[r2SCAN meta-GGA] wurtzite aluminum nitride, vacancy–B defect pair (V_{N}–B_{Al}), charge state +3: Bader charge of N (mean over 3 atoms 2.0 Å from the defect's centre) = -2.34 e, Bader charge of Al (one atom 2.8 Å from the defect's centre) = 2.40 e, Bader charge of Al (mean over 2 atoms 3.0 Å from the defect's centre) = 2.33 e, Bader charge of Al (mean over 2 atoms 3.1 Å from the defect's centre) = 2.40 e, Bader charge of Al (one atom 3.2 Å from the defect's centre) = 2.37 e, Bader charge of N (mean over 2 atoms 3.3 Å from the defect's centre) = -2.39 e
[LAK on r2SCAN geometries] non-crystalline In–Ga–Zn oxide with [In]:[Ga]:[Zn] = 5:1:3, O atom (bonded to 3 In; 3.94 Å from the defect) at an O vacancy holding one H (charge +1; as H on metal; the missing O was bonded to 3 In and 1 Zn; nearest metals In at 2.0 Å, In at 2.4 Å, In at 2.5 Å, Zn at 2.9 Å and In at 3.4 Å) (remark: such values missed their lab check; a learned potential made the glass; the structure isn't a minimum in HSE06): quadrupole coupling C_Q of ¹⁷O = 3.49 MHz